crystal  functional  remark  reaction enthalpy at 298 K [eV]
reaction Ru(EtCp)2(g) + 37 O3(g) → Ru(s) + 14 CO2(g) + 37 O2(g) + 9 H2O(g)  CCSD(T) with measured sublimation enthalpies  -  -136.09
the reaction Ni(PF3)4(g) + Al(CH3)3(g) → NiAl(s) + 4 PF3(g) + 3/2 C2H6(g)  ωB97M(2) with measured sublimation enthalpies and rev-vdW-DF2's formation energy of the solid  the same calculation in ωB97M-V missed its lab check  1.73